First-principles data

crystal  space group  system  theory  remark  result  experimental value
SnSi2Ge3(010) slab  Imm2  6.0 Å slab, dangling bonds saturated with H  GGA-PBEsol  doubtful: it includes the strain energy of another functional's geometry  E_surf with the bulk solid and H2 molecules as reference states 0.251 J/m²  -
Sn2SSe  R-3m  -  DFT-LDA  doubtful: the k-points may have missed a band edge, or a crossing of bands  theoretical E_LUMO − E_HOMO 0.025 eV  -
W2Mo  Fmmm  -  GGA-PBE  -  D(E) averaged from about 0.2 eV below to about 0.2 eV above E_F 0.520 states/eV per atom  -
YLa3O6  Pm  F_O (site 1 of 6), doped with 16.7% fluorine  GGA-PBEsol  -  length of lattice vector a 6.662 Å; lattice parameter b 3.872 Å; lattice parameter c 6.397 Å; average bond length at the dopant site (4 nearest neighbors) 2.611 Å; relative change in volume per atom 7.816 %  -
MgSiO3(001) slab  C2/m  film thickness 22.2 Å  GGA-PBE  -  theoretical band gap E_g 2.70 eV  bulk MgSiO3 (enstatite, Pbca): band gap 8.8 eV (300 K, normal-incidence specular reflectance)
SC16 GaAs  -  Li_i×, As-rich case, periodic cell with 32 atoms  GGA-PBE  doubtful: it includes the strain energy of another functional's geometry  formation enthalpy 0.71 eV  -
ZnCuRh4O8  F-43m  -  MACE-MPA-0 (machine-learned potential)  -  Voigt–Reuss–Hill shear modulus 40.79 GPa; Hill-averaged Young's modulus 112.7 GPa; maximum zone-centre phonon frequency ω_max of the modelled cell 523.4 cm-1; mixing energy relative to ZnRh2O4 and CuRh2O4 in the Fd-3m structure -7.367 meV atom⁻¹; Poisson's ratio ν_H in the Hill approximation 0.381; isotropic aggregate V_P 5.554 km/s  -
VO2  -  (100)-oriented slab, t ≈ 11 Å, outermost O atoms replaced with Se  GGA-PBEsol  -  mean NN distance 1.914 Å; thickness excluding van der Waals radii 12.49 Å; substituent–host NN distance in the slab 2.419 Å  -
ordered BaSe1.5S0.5  Pc  -  DFT-LDA  -  transverse sound velocity v_t of the polycrystalline aggregate 1.602 km/s; Debye temperature (elastic) 172.9 K  -
CoCd3SeS3  Amm2  -  optB88-vdW  -  largest local magnetic moment (spin contribution) 2.427 μB  -
AlCuTe2  R3m  Cu_i×, calculated in a cell of 28 atoms  GGA-PBEsol  -  D(E) averaged from about 0.4 eV below to about 0.4 eV above E_F 0.159 states/eV per atom  -
In3Al2As2Sb3  Imm2  (100) surface, 4.4 Å film  PBE+D3(BJ)  doubtful: it includes the strain energy of another functional's geometry  surface energy 0.55 J/m²  -
AgGaSSe  Cc  (010) surface, 8.2 Å film  GGA-PBEsol  -  conduction band minimum below the vacuum level 4.22 eV  -
ordered In0.5Ga0.5Te  Pm  two-dimensional (2D) nanosheet, 2-layer stack  r2SCAN+rVV10  -  theoretical band gap E_g 1.09 eV  -
t-ZrO2(100) slab  -  film thickness 3.6 Å  PBE0@PBE  -  ionization energy 7.82 eV  -
BaSr3F4I4  -  sheet  r²SCAN  doubtful  ionization energy 7.15 eV  -
GeSi5N8  I-4  neutral N vacancy (next to 3 Si), 28-atom cell  DFT-LDA  doubtful  M_tot per cell 0.333 μB; largest local magnetic moment (spin contribution) 0.065 μB  -
Ta2HfC3(10-10) slab  P-3m1  film thickness 8.3 Å  WC  -  D(E) averaged from about 0.2 eV below to about 0.2 eV above E_F 0.354 states/eV per atom  -
B2AlP2As(11-20) slab  P3m1  film thickness 3.5 Å  GGA-PBE  -  conduction band minimum below the vacuum level 4.11 eV  -
GaAl5PSb3As2  Pm  -  HSE06@PBE  -  theoretical band gap E_g 1.14 eV  -
CoFeCr4B4  P4/m  -  SevenNet-l3i5 (machine-learned potential)  -  volume per atom 8.9 Å³ per atom  -
Na2Mn2AsSb  P4mm  neutral Sb vacancy, 24-atom cell, from the pure elements  SevenNet-0 (machine-learned potential)  -  formation enthalpy 1.97 eV  -
TiHf2N3  I4/mmm  Zr_Hf, on 1 of 10 sublattice sites  GGA-PBE  -  length of lattice vector a 3.157 Å; lattice parameter c 13.43 Å; average bond length at the dopant site (6 nearest neighbors) 2.265 Å; relative change in volume per atom 0.296 %  -
CuBa2O3  -  (001)-oriented slab, thickness ≈ 13 Å, indices referred to the ordered cell, Sr substituted for the outermost Ba  GGA-PBEsol  -  largest local magnetic moment (spin contribution) 0.058 μB  -
Co4GeSi3  R3  neutral Ge vacancy, 32-atom cell  GGA-PBE  doubtful: the moment doesn't fit the electron count, so bands are partly filled on this k-mesh  M_tot per cell 3.69 μB; largest local magnetic moment (spin contribution) 0.422 μB  -
ordered BiSbSe0.5Te2.5  Cm  Bi_Sb× (next to 6 Te), 30-atom cell, μ_i = μ_i(pure element)  DFT-LDA  doubtful: it includes the strain energy of another functional's geometry  formation enthalpy -0.24 eV  -
AlPS4  I-4  V_S×, calculated in a cell of 30 atoms  HSE06@PBE  -  theoretical widest band gap in the vicinity of the Fermi level 3.444 eV; theoretical E_LUMO − E_HOMO 3.444 eV  -
LaB6  Pm-3m  -  GGA-PBEsol  -  heat of formation -0.56 eV/atom  formation enthalpy -400 kJ/mol (cubic hexaboride)
Bi3Pt2Sb  R-3  Al_Sb, on 1 of 4 sublattice sites  GGA-PBE  doubtful: it includes the strain energy of another functional's geometry  ΔE_sub 0.52 eV  -
FeSi-type MnSi(001) slab  -  film thickness 6.8 Å  DFT-LDA  -  D(E) averaged from about 0.2 eV below to about 0.2 eV above E_F 0.651 states/eV per atom; spin polarization P close to the Fermi level -14.29 %; largest local magnetic moment (spin contribution) 3.160 μB  -
PtNiSi2  Pmc21  (010) surface, 17.3 Å film  r2SCAN+SOC  -  D(E) averaged from about 0.2 eV below to about 0.2 eV above E_F 0.394 states/eV per atom  -
SiO2  -  (100)-oriented slab, film thickness ~10 Å  revPBE  -  ionization energy 8.45 eV  -